DFT results

We ran r2SCAN on Ag6GeSO8 (space group I4_1/amd, #141) (shear strain of +4.5% between the [100] and [001] directions) and found that its calculated band gap is 0.00 eV.

We ran GW (G0W0 from r2SCAN) on KPF6 (space group R-3, #148) (shear strain of +3.6% between the [0001] and [11-20] directions) (remark: doubtful: the cell may not be fully relaxed) and found that its calculated band gap is 12.69 eV.

When MnPtFe4 (space group Cmmm, #65) is calculated with HISS, the calculated band gap is 0.00 eV.

When TaSn2S2Se4 (space group C2/m, #12) is calculated with LAK, the calculated band gap is 0.00 eV.